Calculated properties

| Formula | Space group | System | Theory | Remark | Result |
|---|---|---|---|---|---|
| In-Zn-O in the amorphous phase (In:Zn at. ratio 2:1) | - | O atom (bonded to 2 In and 2 Zn; 3.26 Å from the defect) at interstitial H (charge +1; as a hydroxyl; nearest metals Zn at 2.3 Å, Zn at 2.4 Å, In at 2.7 Å, Zn at 2.9 Å and In at 2.9 Å) | r²SCAN | such values missed their lab check; a learned potential made the glass | C_Q(¹⁷O) -1.68 MHz; quadrupole asymmetry parameter η 0.63 |
| gas-phase dissociative ionization e⁻ + Zn(SMe) → Zn + SMe⁺ (rearranged) + 2 e⁻ | - | - | PBE0-D3(BJ)//ωB97X-D3(BJ) | not checked against measurements | minimum energy thermochemically required for the reaction at 0 K 9.02 eV |
| alpha-Al2O3 | R-3c | interstitial Ru, charge 0, spin 1, about S6 symmetry, nucleus: O with 4 Al at 1.86 to 2.13 Å and 1 Ru at 2.22 Å, 2.22 Å from the atom with the most spin, mean of 6 alike | r²SCAN on HSE06 geometries | the ground state is unsure | nuclear quadrupole coupling constant of ¹⁷O -1.38 MHz; net unpaired spin inside the atomic Voronoi polyhedron 0.069 electrons |
| bare θ-TaN(0001), ending in Ta | - | ordered monolayer of the amine C8H19N (R-NH2 → RNH2*, R = octyl), 5.38 molecules per nm², 2 per cell | r²SCAN+rVV10 on rev-vdW-DF2 geometries | not checked against measurements; the uncoated surface has a lower, rebuilt form | ΔE_rxn per molecule (vs uncoated surface + gas, negative if favourable) -1.66 eV |